Calculations on a Fe substitutional on Mo (FeMo) in TiNbMo2 [No. 123] (1 in 16) with r2SCAN-L (remark: doubtful: it includes the strain energy of another functional's geometry) yield an energy of substitution of -0.05 eV.
With OFR2, we obtain for a P substitutional on Sb (PSb) (site 3 of 4) in GaAl4AsSb4 [No. 160] (1 in 28) (remark: doubtful: it includes the strain energy of another functional's geometry) an energy of substitution of -0.69 eV.